With TASK, we obtain for Cs2MoF5 (space group P4/mmm) (remark: not the ground state) a total magnetic moment per atom of 0.4 μB/atom.